Calculated properties

We ran r2SCANh on beta-lead fluoride and found that its computed band gap is 5.68 eV. In the lab, it shows a band gap of 5.0 eV (cubic).

When CaAl₂SiO₆ (space group P1̄, no. 2) is calculated with r²SCAN, the computed band gap is 5.77 eV.

When rhombohedral yttrium oxychloride is calculated with GW (G₀W₀@r2SCAN), the computed band gap is 6.74 eV.

When cubic potassium bismuthide is calculated with r2SCAN+rVV10, the computed band gap is 0.79 eV.

We ran HSE06 on LiSbS₂ (space group Pna2₁, no. 33) and found that its computed band gap is 1.21 eV.

When Sc₆NiSi₃ (space group Amm2, no. 38) is calculated with r²SCAN, the computed band gap is 0.00 eV.

We ran DD-RSH-CAM with spin-orbit coupling on Cs₂KBiBr₆ (space group P3̄m1, no. 164) and found that its computed band gap is 4.46 eV.

When K₂MoO₄ (potassium molybdate) (space group P3̄m1, no. 164) is calculated with r²SCAN, the computed band gap is 5.02 eV.

When 2H-CuScO2 (space group P63/mmc) is calculated with HSE06, the computed band gap is 3.70 eV. In experiments on CuScO2 (phase not stated), the optical gap is 3.3 eV.

We ran r2SCAN+U on V₃O₅ (trivanadium pentoxide) (space group Cc, no. 9) and found that its computed band gap is 0.82 eV. In the lab, V3O5 (P2/c) shows an optical gap of 0.62 eV (298 K).

We ran r²SCAN on KNaH₂ (space group P4/mmm, no. 123) and found that its computed band gap is 1.82 eV.

We ran HSE06 on Na₃BO₃ (sodium orthoborate) (space group Cmc2₁, no. 36) and found that its computed band gap is 4.88 eV.